Computed values

formula	space group	system	theory	remark	result
H-covered GaN(0001), strained by −3.0% in its plane	-	reaction H* + H* → H2(g) (recombinative desorption) at two neighbouring top atoms (Ga-H and Ga-H), H on three top atoms in four, 0.99 nm² cell	rev-vdW-DF2//r2SCAN+rVV10	not checked against measurements	net reaction energy to the desorbed, separated products 2.24 eV; surface reaction energy excluding product desorption 2.10 eV; product desorption energy 0.13 eV
amorphous indium zinc oxide with an atomic In:Zn ratio of 2:1	-	O atom (bonded to 2 In and 2 Zn at 1.99 to 2.23 Å), defect-free, quenched sample 2	r2SCAN	such values missed their lab check; a learned potential made the glass	C_Q(¹⁷O) 2.03 MHz; asymmetry parameter η of the electric field gradient tensor 0.41
Ir	Fm-3m	C-H pair (interstitial C and interstitial H), 108-site supercell, 2.88 Å apart, sharing 2 host neighbours, C beside 6 Ir, H beside 6 Ir	r2SCAN	-	excess relaxation volume of the pair over the two separated defects combined 0.0 Å^3; largest displacement among the host lattice atoms 0.11 Å; Bader charge on C -0.61 e; d$_{min}$(C-Ir) 2.03 Å; Bader charge on H 0.00 e; d$_{min}$(H-Ir) 1.89 Å
underdense amorphous InGaZnO$_4$ of density 5.24 g/cm³	-	O atom (bonded to 1 In and 2 Ga; 2.94 Å from the defect) at an O vacancy holding one H (charge +1; as H on metal; the missing O was bonded to 2 Ga and 1 Zn; nearest metals Ga at 1.7 Å, Ga at 1.8 Å, Zn at 3.4 Å, Ga at 3.9 Å and In at 3.9 Å)	r2SCAN	not checked against measurements; a learned potential made the glass; without the cell's charged background, about 0.2 eV higher per unit of positive charge; with the core hole its sign may differ	initial-state chemical shift of the O 1s binding energy from its mean in the defect-free film 0.19 eV; initial-state O 1s core-level binding energy shift relative to the same atom in the defect-free structure 0.24 eV
clean Ge(100)-p(2×2) surface with asymmetric dimers	-	C atom (in C2H5; bonded to 2 H and C, and to Ge of the surface) of reacted ZnEt2 (split into C2H5Zn (on Ge) and C2H5 (on Ge)), coverage 0.78 per nm²	HSE06 ΔSCF on r2SCAN+rVV10 geometries	not checked against measurements; other products may be lower	core-level C 1s binding-energy shift (relative to C bonded to 2 H, C and Zn in gaseous ZnEt2) -0.57 eV
HfZrO4	Pc	vacancy of O next to interstitial H, polar orthorhombic phase, Hf and Zr in alternate (001) planes, charge +1, on the O site with 2 Hf at 2.04 to 2.14 Å and 1 Zr at 2.17 Å, atom: O with 2 Hf at 2.10 to 2.31 Å and 2 Zr at 2.17 to 2.23 Å, 2.4 Å from the defect	HSE06 ΔSCF on r2SCAN geometries	such values missed their lab check; the H fills the vacancy	O 1s XPS chemical shift vs. the equivalent site in the defect-free crystal 0.29 eV; O 1s binding energy minus its site-averaged value in the defect-free lattice 0.53 eV
diamond cubic Si	-	C–C complex ($\mathrm{C_{Si}}$–$\mathrm{C_{i}}$), charge -1, spin 1/2, about C2v symmetry, nucleus: Si with 4 Si at 2.34 to 2.35 Å, 4.43 Å from the atom with the most spin, mean of 4 alike	r2SCAN on HSE06 geometries	-	N↑ − N↓ in the atom's Voronoi cell 0.013 electrons
zincblende Ga$_{0.75}$Sc$_{0.25}$N with 16.7% B cation substitution	-	stress-free, one quasi-random Ga28Sc12B8N48 cell	HSE06 on r2SCAN+rVV10 geometries	not checked against measurements	VBM relative to wurtzite, aligned at the anions 0.61 eV; ΔE$_c$ relative to wurtzite (anion-aligned) -0.24 eV
am-Al$_2$O$_3$ with a surface F concentration of 7.2 at./nm²	-	Cl atom (bonded to B, and to Al of the surface; Cl-B 1.88 Å, Cl-surface Al 2.59 Å) of intact adsorbed BCl3, coverage 0.90 per nm²	PBEsol ΔSCF on r2SCAN+rVV10 geometries	its lab check passed, but had no case like this; one small patch, and a learned potential made the glass; the surface is metastable, as it has a lower form; partly dissociated, with a bond stretched by over 18%; at best metastable, as a reacted form is lower; a bond of the surface opens	Cl 2p3/2 BE (vs. E$_{vac}$ of the adsorbate-free surface, one-point calibration to experiment) 206.00 eV
gas-phase reaction BH2(OtBu) → BH + tBuOH	-	-	CCSD(T)//PBE0-D3(BJ)	not checked against measurements	enthalpy of reaction at 298 K 475.9 kJ/mol
single Cu adatom on Mo(110) with Au in a quarter of its top layer	-	-	transition-state theory on r2SCAN+rVV10	not checked against measurements; the added element's arrangement is assumed	hopping rate per path in the easiest direction at 25 °C 570 s⁻¹; hopping rate per path in the easiest direction at 100 °C 48000 s⁻¹; hopping rate per path in the easiest direction at 250 °C 7.5e+06 s⁻¹; hopping rate per path in the easiest direction at 400 °C 1.2e+08 s⁻¹
clean (010) face of orthorhombic NiSi (Pnma, shortest axis b)	-	Si atom (bonded to 2 H and N, and to 2 Ni and Si of the surface) of intact adsorbed SiH3(NiPr2), coverage 0.89 per nm²	RPBE ΔSCF on r2SCAN+rVV10 geometries	not checked against measurements; the thin slab distorts; the surface is metastable, as it has a lower form	shift in Si 2p3/2 binding energy from that of Si bonded to 3 H and N in SiH$_3$(NiPr$_2$) vapor, after adding the surface's pre-adsorption work function -0.92 eV